Compound, Symmetry, System, Theory, Result
anatase (titania), -, "interstitial H paired with interstitial H (H_{i}–H_{i}), charge +2, C2h symmetry, atom: the other of the defect's two H, with 1 O as neighbours", r2SCAN, "H···A distance (A = nearest acceptor faced by O–H, here O) 2.14 Å; O···O distance to the nearest acceptor that the O–H bond points toward 2.61 Å; donor–hydrogen–acceptor angle for O–H and the nearest acceptor it faces (O) 108 deg"
m-hafnia, -, "interstitial H paired with interstitial N (H_{i}–N_{i}), charge 0, C1 symmetry", RPBE at r²SCAN's lattice, H···O distance from the defect H atom to the nearest acceptor it points toward 1.837 Å; N-H bond distance at the defect site 1.022 Å
wurtzite beryllia, P6_3mc, "interstitial H (H_{i}), charge +1, C3v symmetry, atom: the defect's H, with 1 O as neighbours", r2SCAN, "H···A distance (A = nearest acceptor faced by O–H, here O) 2.14 Å; O···O distance to the nearest acceptor that the O–H bond points toward 2.88 Å; donor–hydrogen–acceptor angle for O–H and the nearest acceptor it faces (O) 134 deg"
β-Ga2O3, C2/m, "In on Ga's site next to interstitial H, charge +1, at a 6-fold site of Ga, C1 symmetry, atom: the defect's H, with 1 O as neighbours", r2SCAN, "H···A distance (A = nearest acceptor faced by O–H, here O) 1.74 Å; O···O distance to the nearest acceptor that the O–H bond points toward 2.71 Å; donor–hydrogen–acceptor angle for O–H and the nearest acceptor it faces (O) 164 deg"
wurtzite ZnO, P63mc, "Li on Zn's site next to interstitial H, charge 0, C3v symmetry, atom: the defect's H, with 1 O as neighbours", r2SCAN, "H···A distance (A = nearest acceptor faced by O–H, here O) 2.59 Å; O···O distance to the nearest acceptor that the O–H bond points toward 3.34 Å; donor–hydrogen–acceptor angle for O–H and the nearest acceptor it faces (O) 135 deg"